Computed values

formula, case, theory, remark, "energy gained by binding H, relative to interstitial H 9.1 Å into In₀.₅Ga₀.₅As, for EF at the In₀.₅Ga₀.₅As valence-band edge [eV]", "binding energy (bound if positive) versus interstitial H at a depth of 9.1 Å in In₀.₅Ga₀.₅As, Fermi energy at mid-gap of In₀.₅Ga₀.₅As [eV]", "Eb (positive = bound) vs. H_i at 9.1 Å depth in In₀.₅Ga₀.₅As, EF = E_CBM of In₀.₅Ga₀.₅As [eV]"
N on As's site with added H near the interface of Al2O3 on As-terminated In0.5Ga0.5As(001), "3.8 Å into the In0.5Ga0.5As from interface 1, the upper As-terminated (001) face of In0.5Ga0.5As against Al2O3", r2SCAN meta-GGA, one site in one model; not checked against measurements, 1.47, 1.47, 1.47